{"formula": "Ba2SrPt3Sb3", "sg": "R32, rhombohedral", "xc": "DFT (PBE)", "ΔEf [eV/atom]": -0.88}
{"formula": "GeP3 (germanium triphosphide)", "sg": "R-3m, rhombohedral", "case": "(10-11) surface plane, 5.1 Å film", "xc": "DFT (PBEsol)", "N(E) within ~0.2 eV of EF [states/eV per atom]": 0.221}